Simulation summary

[DFT (r2SCAN)] magnesium solute at the Σ3[1-10](112) symmetrical tilt grain boundary in body-centered cubic molybdenum, solute concentration at the boundary of 1 atom/0.73 nm² (remark: not checked against measurements): free-surface segregation energy from a substitutional site in bulk Mo (negative if bound) (solute at its most stable site on either fracture surface) = -1.58 eV